First-principles data

* plutonium fluoride Pu2F5 (space group #15): r2SCAN shifted to the HSE06 gap real refractive index (589 nm) 1.07
* lanthanum vanadium oxide LaV3O9 (space group #11), Cr substitutional on vanadium (Cr_V), Wyckoff position 4f (0.44, 0.57, 0.3), growth conditions most favorable for the defect: r2SCAN with HSE06 band edges defect formation energy ΔH_D,q (q = +1, E_F = E_V) -0.65 eV, defect formation energy ΔH_D,q (q = 0, E_F = E_V) 1.40 eV, defect formation energy ΔH_D,q (q = -1, E_F = E_V) 4.55 eV
* Ti3NiIr2Al3 intermetallic (space group #189), 193Ir Mössbauer parameters: r²SCAN QS(Ir) 4.31 mm/s, EFG V_zz (Ir) 27.9 ×10²¹ V/m², η_Q(Ir) 0.00
* Sr2AuAl7 intermetallic (space group #99), 197Au Mössbauer parameters: r²SCAN QS(Au) -1.62 mm/s, EFG V_zz (Au) -15.3 ×10²¹ V/m², η_Q(Au) 0.00